KLaRu2Se6 in P4/mmm / MACE-MPA-0 (machine-learned potential) / atomic volume 23.7 Å³/atom
Na2HCl in R-3m, -0.5% biaxial strain in the (10-10) plane / PET-OMat-S+D3(BJ) (machine-learned potential) / E(ε) − E(0) 0.141 meV/atom / avg. in-plane stress (+ = tension) -0.259 GPa
Ba2LaTaO6 in C2/m, No. 12, +1% biaxial strain in the (001) plane / PET-MAD-S 1.6 (machine-learned potential) / atomic volume 16.3 Å³/atom
Zr3Cl4F2, atomically thin sheet / AM05 (remark: doubtful) / average electron effective mass 0.93 mₑ